Computed values

DFT-PBEsol run on amorphous SiO₂ surface model (OH coverage = 4.1 nm⁻²), band of the O-H stretch of hydrogen-bonded OH bonded to Si (the lower in wavenumber of 2 such; one mode per cell) at the reacting site after the step O-SiHCl2* + H2O → O-SiHCl(OH)* + HCl (earlier: SiHCl3 binds at O-H and loses Cl as HCl), 1.5 nm² cell (remark: not checked against measurements; one small patch, and a learned potential made the glass; the product may have lower forms; rough, from few k-points) finished: in-plane IR intensity per cell (x + y) = 2800 km/mol
r2SCAN+SOC run on θ-TaN [P-6m2] (remark: not checked against measurements) finished: ρ₀λ product along a (constant mean free path approximation) = 620 ×10⁻¹⁶ Ω m², product of bulk resistivity and electron mean free path for current along c, with constant mean free path = 820 ×10⁻¹⁶ Ω m², orientation-averaged ρ₀λ figure of merit in the constant-mean-free-path approximation = 675 ×10⁻¹⁶ Ω m²
PBEsol ΔSCF on r2SCAN+rVV10 geometries run on clean CoSi₂(111) surface with Si–Co–Si trilayer termination, Cl atom (bonded to Si and Co of the surface) of reacted WCl5 (split into Cl2W (on Co and Si), 2 × Cl (on Si) and Cl (on Co and Si)), coverage 0.91 per nm² (remark: its lab check passed, but had no case like this; other products may be lower) finished: BE(Cl 2p3/2) relative to the Fermi edge with single-line experimental calibration = 198.71 eV
PBE0-D3(BJ) on r2SCAN+rVV10 geometries run on La₂Si₂O₇ in the amorphous state, reaction La-O + HF → La-F + H-O of one molecule with one La-O bond, at one 2.38 Å bond picked for a low transition state, with the attacked La bonded to 6 O, and the leaving O to 1 Si and 2 La at angles of 105° and 138° to the bond (remark: the same calculation in r2SCAN+rVV10 missed its lab check on reaction energies; a learned potential made the glass; other bonds change too; the search is unsure in glasses with a metal; the molecule falls apart with no barrier; the attacked bond doesn't fully break) finished: ΔE_rxn (vs. free molecule + empty glass, negative = favourable) = -1.64 eV